{"formula": "GdGa2AlO6", "sg": "R3", "xc": "GGA-PBEsol", "formation energy [eV/atom]": -2.58}
{"formula": "Li2PbO2", "sg": "C2/c", "xc": "MACE-MPA-0 (machine-learned potential)", "formation energy [eV/atom]": -1.53}
{"formula": "HfZrAu2Al2", "sg": "P-62m", "xc": "PET-OMat-S (machine-learned potential)", "formation energy [eV/atom]": -0.61}
{"formula": "ReCd2C2", "sg": "Imm2", "xc": "MACE-MPA-0 (machine-learned potential)", "formation energy [eV/atom]": 0.92}
{"formula": "HfTaNbSi3", "sg": "I4mm", "xc": "GGA-PBEsol", "formation energy [eV/atom]": -0.30}
{"formula": "NbTi3Si8", "sg": "C222", "xc": "LDA", "formation energy [eV/atom]": -0.68}
{"formula": "Ge2Sc2Te5", "sg": "P3m1", "xc": "vdW-DF-cx", "formation energy [eV/atom]": -0.73}
{"formula": "ordered Cd0.8Zn0.2Te", "sg": "Imm2", "xc": "GGA-PBE", "formation energy [eV/atom]": -0.46}
{"formula": "1T-SnSe2", "sg": "P-3m1", "xc": "MACE-MPA-0 (machine-learned potential)", "remark": "doubtful: it includes the strain energy of another functional's geometry", "formation energy [eV/atom]": -0.34, "experiment": "formation enthalpy = -125 kJ/mol, or -0.432 eV/atom (298 K)"}
{"formula": "Au3In3N2Bi2", "sg": "P4mm", "xc": "GGA-PBE", "formation energy [eV/atom]": 0.44}
{"formula": "Al2AsBi", "sg": "P-4m2", "xc": "SevenNet-0+D3(BJ) (machine-learned potential)", "formation energy [eV/atom]": -0.10}
{"formula": "Ti2HfPb3O9", "sg": "Pm", "xc": "GGA-PBE", "formation energy [eV/atom]": -2.53}
{"formula": "anatase TiO2", "xc": "GGA-PBEsol", "formation energy [eV/atom]": -3.16, "experiment": "formation enthalpy = -938.7 kJ/mol (anatase, 298 K)"}
{"formula": "SnFeCu2", "sg": "Amm2", "xc": "GGA-PBE", "formation energy [eV/atom]": 0.10}
{"formula": "ordered Si1.5Ge3.5C", "sg": "Cm", "xc": "r²SCAN", "formation energy [eV/atom]": 0.38}
{"formula": "AlZn2Ni3", "sg": "P4/mmm", "xc": "r²SCAN", "remark": "doubtful: it includes the strain energy of another functional's geometry", "formation energy [eV/atom]": -0.39}
{"formula": "Nb2MoCN2", "sg": "P3m1", "xc": "GGA-PBEsol", "formation energy [eV/atom]": -0.72}
{"formula": "IrCo3Si4", "sg": "R3", "xc": "r²SCAN", "formation energy [eV/atom]": -0.51}
{"formula": "SnPtInAu", "sg": "F-43m", "xc": "rev-vdW-DF2", "remark": "doubtful: it includes the strain energy of another functional's geometry", "formation energy [eV/atom]": -0.07}
{"formula": "ordered Hf0.75Ti0.25O2", "sg": "Amm2", "xc": "BLYP", "formation energy [eV/atom]": -3.59}
{"formula": "AlAsO4", "sg": "I-4", "xc": "MACE-MPA-0 (machine-learned potential)", "formation energy [eV/atom]": -2.16, "experiment": "AlAsO4 (P3121): formation enthalpy = -1431.1 kJ/mol (298.15 K)"}
{"formula": "ordered KCd0.5Zn0.5Sb", "sg": "P-6m2", "xc": "PET-MAD-S 1.6 (machine-learned potential)", "formation energy [eV/atom]": -0.52}
{"formula": "NbTa2VS8", "sg": "Pmmm", "xc": "r²SCAN", "remark": "doubtful: it includes the strain energy of another functional's geometry", "formation energy [eV/atom]": -1.03}
{"formula": "Co4PtFe3", "sg": "P4/mmm", "xc": "MACE-MPA-0 (machine-learned potential)", "formation energy [eV/atom]": -0.03}
{"formula": "Pt7Ge2Si2", "sg": "P3m1", "xc": "AM05", "remark": "doubtful: it includes the strain energy of another functional's geometry", "formation energy [eV/atom]": -0.44}
{"formula": "Al6GaSbAs6", "sg": "Cm", "xc": "PET-MAD-S 1.6 (machine-learned potential)", "formation energy [eV/atom]": -0.52}
{"formula": "InB6N7", "sg": "Fmm2", "xc": "PBE+D3(BJ)", "formation energy [eV/atom]": -0.85}
{"formula": "LiCSe2", "sg": "P21/c", "xc": "GGA-PBEsol", "formation energy [eV/atom]": -0.08}
{"formula": "CuAgCo2", "sg": "R3m", "xc": "GGA-PBEsol", "formation energy [eV/atom]": 0.22}
{"formula": "ordered VGe0.5Sn0.5", "sg": "R3m", "xc": "SevenNet-0 (machine-learned potential)", "formation energy [eV/atom]": 0.35}
{"formula": "ordered Sn0.5Ge0.5", "sg": "P63/mmc", "xc": "GGA-PBE", "formation energy [eV/atom]": 0.19}
{"formula": "ordered Sr0.5Ca0.5TaO3", "sg": "Imm2", "xc": "r2SCAN+rVV10", "remark": "doubtful: it includes the strain energy of another functional's geometry", "formation energy [eV/atom]": -3.17}